* W diffusion along the symmetric tilt grain boundary of hcp Ru with boundary plane (11-21) and tilt axis [1-100]: RPBE (remark: the same calculation in r2SCAN missed its lab check) activation energy for diffusion along [1-100] (including any defect formation energy) 3.05 eV, activation energy for diffusion along [11-2-6] (including any defect formation energy) 3.05 eV, change in diffusion activation energy from bulk to boundary (direction of lowest activation energy) -1.85 eV, activation energy in the easiest direction minus the bulk value, plus the segregation energy -2.00 eV
* C diffusion along the Σ11 (113)[1-10] symmetric tilt grain boundary in bcc Mo: r²SCAN (remark: this method missed its lab check) activation energy for diffusion along [1-10] (including any defect formation energy) 1.90 eV, activation energy for diffusion along [33-2] (including any defect formation energy) 4.31 eV, change in diffusion activation energy from bulk to boundary (direction of lowest activation energy) 0.58 eV, activation energy in the easiest direction minus the bulk value, plus the segregation energy -2.49 eV